Within r²SCAN+rVV10, a surface O atom (bonded to 3 Hf; 4.7 Å below the adsorbate-free surface's top heavy atom; one of 2 alike) beside intact adsorbed AlCl3 on fluorinated monoclinic HfO₂(1̄11) surface (18.3 F/nm²) (θ = 0.76 nm⁻²) (remark: the surface is metastable, as it has a lower form; a bond of the surface opens) is found to have a minimum O–Hf bond length of 2.06 Å and a maximum bond distance r_max(O–Hf) of 2.09 Å.